First-principles data

compound, system, theory, remark, ΔEB(Ta 4f7/2) relative to the substrate line [eV], Ta 4f7/2 initial-state shift vs. the substrate line [eV], final-state component of the Ta 4f7/2 CLS (referenced to the substrate line) [eV]
distorted cubic TaN(100) without adsorbates, "surface Ta atom (bonded to 5 N, and to Cl of the adsorbate; 0.5 Å below the adsorbate-free surface's top heavy atom) beside reacted HCl (split into Cl (on Ta) and H (on Ta)), coverage = 0.65/nm2", r2SCAN ΔSCF on r2SCAN+rVV10 geometries, "its lab check passed, but had no case like this; the thin slab distorts; the surface is metastable, as it has a lower form; the slab is probably too thin, so it may be 0.4 eV off; other products may be lower", 0.10, 0.03, 0.07